Simulation summary

HSE06-D3(BJ)//r²SCAN+rVV10 with a ωB97M-V cluster correction gives the reaction O-Sc(C5H5)2* + H2O → O-Sc(C5H5)(OH)* + CpH (co-reactant's ligand exchange; following O-H* + ScCp3 → O-Sc(C5H5)2* + CpH; the grafted Sc is bonded to one O and one OH of the surface) on α-cristobalite SiO2(101) with 4.9 single silanols per nm² (1.63 nm² cell) (remark: not checked against measurements; includes a rearrangement of the surface) a reactant Ead (negative for exothermic adsorption) of -1.10 eV.